DFT results

1. Ba2LaReO6 (C2/m): DFT (r2SCAN) mass density 7.27 g/cm3, energy above the lowest-energy combination of other phases 29 meV atom⁻¹, cohesive energy (E_coh) 6.08 eV per atom
2. ZnV2O6 (C2/m): DFT (r2SCAN) mass density 4.06 g/cm3, energy above the lowest-energy combination of other phases 13 meV atom⁻¹, cohesive energy (E_coh) 5.42 eV per atom [measured: ZnV2O6 (C2): density = 4350 kg/m³, or 4.35 g/cm³]
3. HgAu2O(CO3) (P1): r2SCAN+rVV10 mass density 8.84 g/cm3, energy above the lowest-energy combination of other phases 165 meV atom⁻¹, cohesive energy (E_coh) 3.98 eV per atom
4. RbCdAs (P4/nmm): r2SCAN+rVV10 mass density 5.24 g/cm3, energy above the lowest-energy combination of other phases -97 meV atom⁻¹, cohesive energy (E_coh) 2.28 eV per atom
5. BaIr2B2 (I4/mmm): DFT (r2SCAN) mass density 10.16 g/cm3, energy above the lowest-energy combination of other phases -32 meV atom⁻¹, cohesive energy (E_coh) 6.34 eV per atom, density of states at the Fermi energy 0.23 per eV per atom
6. SrZr4Al2C3 (P-3m1): DFT (r2SCAN) mass density 5.07 g/cm3, cohesive energy (E_coh) 6.07 eV per atom, density of states at the Fermi energy 0.496 per eV per atom
7. AgBi11Ta4O28 (P1): hybrid DFT (HSE06) mass density 9.05 g/cm3
8. LuZrGa4 (I-4m2): DFT (r2SCAN) mass density 8.21 g/cm3, energy above the lowest-energy combination of other phases 67 meV atom⁻¹, cohesive energy (E_coh) 4.13 eV per atom, density of states at the Fermi energy 0.35 per eV per atom
9. ScMgPd2 (Fm-3m): DFT (r2SCAN) mass density 6.95 g/cm3, energy above the lowest-energy combination of other phases -5 meV atom⁻¹, cohesive energy (E_coh) 4.32 eV per atom, density of states at the Fermi energy 0.57 per eV per atom
10. PbB2O4 (Pbcn): DFT (r2SCAN) mass density 5.55 g/cm3, energy above the lowest-energy combination of other phases 25 meV atom⁻¹, cohesive energy (E_coh) 6.04 eV per atom [measured: PbB2O4 (phase not stated): density = 5.598 g/cm³]
11. CuAl2Si4O12 (C2): r2SCAN+U+rVV10 mass density 3.31 g/cm3
12. Zr5Ir3Au7 (Cmcm): DFT (r2SCAN) mass density 14.67 g/cm3, energy above the lowest-energy combination of other phases 8 meV atom⁻¹, cohesive energy (E_coh) 5.63 eV per atom, density of states at the Fermi energy 0.31 per eV per atom
13. RbMo2O4 (P-1): DFT (r2SCAN) mass density 5.68 g/cm3, energy above the lowest-energy combination of other phases -16 meV atom⁻¹, cohesive energy (E_coh) 5.40 eV per atom
14. AuGa31As8P24 (R3m): r2SCANh mass density 4.62 g/cm3, energy above the lowest-energy combination of other phases 38 meV atom⁻¹
15. Rb2Co3Ni6In6Sn5 (R3m): r2SCAN+rVV10 mass density 7.34 g/cm3, energy above the lowest-energy combination of other phases 80 meV atom⁻¹, cohesive energy (E_coh) 3.76 eV per atom, density of states at the Fermi energy 0.43 per eV per atom
16. RbCuGaAlS4 (C2/c): DFT (r2SCAN) mass density 3.47 g/cm3, energy above the lowest-energy combination of other phases 8 meV atom⁻¹, cohesive energy (E_coh) 3.98 eV per atom
17. Li4GeSiO6 (Pmn21): DFT (r2SCAN) mass density 3.06 g/cm3, energy above the lowest-energy combination of other phases 6 meV atom⁻¹, cohesive energy (E_coh) 5.09 eV per atom
18. Y2ScAlO6 (Cmc2_1): r2SCAN+rVV10 mass density 4.69 g/cm3, energy above the lowest-energy combination of other phases 70 meV atom⁻¹, cohesive energy (E_coh) 7.12 eV per atom
19. Y2BeO4 (Pnma): DFT (r2SCAN) mass density 4.58 g/cm3, energy above the lowest-energy combination of other phases 29 meV atom⁻¹, cohesive energy (E_coh) 6.93 eV per atom
20. CaF2-type CoSi2: DFT (r2SCAN) mass density 5.09 g/cm3, energy above the lowest-energy combination of other phases -82 meV atom⁻¹, cohesive energy (E_coh) 5.09 eV per atom, density of states at the Fermi energy 0.32 per eV per atom [measured: density = 5 g/cm³ (cubic), cohesive energy = 341.1 kcal/mol, or 4.931 eV per atom (latent heat of sublimation)]
21. Mn16TeSe15 (I-43m): hybrid DFT (HSE06) mass density 4.34 g/cm3, energy above the lowest-energy combination of other phases 5 meV atom⁻¹
22. NaThAgPo3 (Pnma), no spin: r2SCAN+rVV10 mass density 8.62 g/cm3, cohesive energy (E_coh) 3.75 eV per atom
23. Sc5InN5 (P4/mmm): DFT (PBEsol) mass density 4.93 g/cm3, energy above the lowest-energy combination of other phases 111 meV atom⁻¹, density of states at the Fermi energy 0.10 per eV per atom
24. La2Si3 (Cmcm): DFT (r2SCAN) mass density 5.17 g/cm3, energy above the lowest-energy combination of other phases 20 meV atom⁻¹, cohesive energy (E_coh) 5.12 eV per atom, density of states at the Fermi energy 0.56 per eV per atom